- InAl2NAs2 [P3m1], (11-20) surface, 3.9 Å film: PBEsol ionization potential 5.31 eV
- barium calcium phosphide (BaCa2P2) [P-3m1], (10-11) slab, 7.2 Å thick layer: optB88-vdW ionization potential 3.49 eV
- Sr2ZnNAs [P21/m], (010) surface, 4.0 Å film: PBEsol ionization potential 3.08 eV
- RbSb2Se4 [P-1], (001) surface, 9.3 Å film: HISS+SOC ionization potential 5.79 eV
- N2 Se2 Sr5 [C2/m], (110) slab, 9.2 Å thick layer: HSE06 ionization potential 4.04 eV
- half-Heusler ScNiSb, (110) slab, 12.8 Å thick layer: LDA ionization potential 3.85 eV
- BiSb5SeTe8 [Cm], sheet, 1 layer: r2SCAN+D3(BJ) (remark: doubtful) ionization potential 5.11 eV
- stishovite (SiO2) [P42/mnm], (100) surface, 4.2 Å film: r2SCAN ionization potential 9.31 eV [observed: SiO2 (amorphous): ionisation energy = 9.4 eV]